First-principles data

a-Al<sub>2</sub>O<sub>3</sub> functionalized with OH at 7.2 groups/nm², surface Al atom (bonded to 5 O, and to Cl of the adsorbate; 2.0 Å below the adsorbate-free surface's top heavy atom) beside intact adsorbed HfCl4, coverage = 0.90/nm2 by PBEsol ΔSCF on r2SCAN+rVV10 geometries (remark: its lab check passed, but had no case like this; one small patch, and a learned potential made the glass; the surface is metastable, as it has a lower form; a bond of the surface opens) → Al 2p3/2 binding energy shift relative to the substrate peak 0.53 eV